Computed values

We ran DFT-PBEsol on orthorhombic Sc4W3S [Cmmm, No. 65] and found that its formation enthalpy is 0.33 eV atom⁻¹.

We ran WC on hexagonal Hf2VB6 [P6/mmm, No. 191] and found that its formation enthalpy is -0.90 eV atom⁻¹.

We ran DFT-r2SCAN on rhombohedral Al7P6Sb [R3m, No. 160] and found that its formation enthalpy is -0.63 eV atom⁻¹.

When triclinic C4H10Br2AuN10 [P-1, No. 2] is calculated with BEEF-vdW (remark: doubtful: it includes the strain energy of another functional's geometry), the formation enthalpy is 0.03 eV atom⁻¹.

We ran rSCAN on tetragonal TaMn4Al3 [P4/mmm, No. 123] (remark: doubtful: it includes the strain energy of another functional's geometry) and found that its formation enthalpy is -0.21 eV atom⁻¹.

When monoclinic Ga5AlAs2Sb4 [C2, No. 5] is calculated with PET-MAD-S 1.6 (machine-learned potential), the formation enthalpy is -0.30 eV atom⁻¹.

When rhombohedral In7PAs4Sb2 [R3m, No. 160] is calculated with DFT-HSE06, the formation enthalpy is -0.29 eV atom⁻¹.

When trigonal Al3PAs2 [P-3m1, No. 164] is calculated with PBEsol+D3, the formation enthalpy is -0.29 eV atom⁻¹.

We ran DFT-PBEsol on NbRu5NiAl5 [I-4m2] and found that its formation enthalpy is -0.66 eV atom⁻¹.

We ran DFT-r2SCAN on orthorhombic TiNb3B4 [Pmm2, No. 25] and found that its formation enthalpy is -0.88 eV atom⁻¹.

We ran RPA@r²SCAN on trigonal HfWCN [P3m1, No. 156] and found that its formation enthalpy is -0.38 eV atom⁻¹.

When ScCsSe2O8 [P-3m1] is calculated with DFT-r2SCAN, the formation enthalpy is -1.67 eV atom⁻¹.

When GeBi4STe6 [P-3m1] is calculated with r²SCAN+rVV10, the formation enthalpy is -0.26 eV atom⁻¹.

When MoTa2Se3Te3 [P3m1] is calculated with r²SCAN+rVV10, the formation enthalpy is -0.54 eV atom⁻¹.

When orthorhombic CuOI [Pna21, No. 33] is calculated with DFT (LDA), the formation enthalpy is -0.57 eV atom⁻¹.

When orthorhombic W2TiMoS8 [Pmm2, No. 25] is calculated with DFT-HSE06 (remark: doubtful: it includes the strain energy of another functional's geometry), the formation enthalpy is -0.94 eV atom⁻¹.

When Zr3GeN [Cmcm] is calculated with DFT-HSE06, the formation enthalpy is -1.30 eV atom⁻¹.

When trigonal Sc2TiN3 [P-3m1, No. 164] is calculated with DFT-r2SCAN, the formation enthalpy is -2.14 eV atom⁻¹.

We ran DFT-r2SCAN on monoclinic Ag5Si3 [C2/m, No. 12] and found that its formation enthalpy is 0.28 eV atom⁻¹.

When Y4FeZn3 [P4/mmm] is calculated with DFT-HSE06 (remark: doubtful: the cell isn't fully relaxed), the formation enthalpy is -0.28 eV atom⁻¹.

We ran RPA@r²SCAN on rhombohedral GaB4NP4 [R3m, No. 160] and found that its formation enthalpy is -0.13 eV atom⁻¹.

We ran vdW-DF2 on WAlS4 [Pmmm] (remark: doubtful: it includes the strain energy of another functional's geometry) and found that its formation enthalpy is -0.69 eV atom⁻¹.

When tetragonal CsNa2PSe4 [I-42m, No. 121] is calculated with DFT-r2SCAN, the formation enthalpy is -0.95 eV atom⁻¹.

We ran MS-PBEl on tetragonal Zr3Rh2Pt [P4/mmm, No. 123] and found that its formation enthalpy is -0.85 eV atom⁻¹.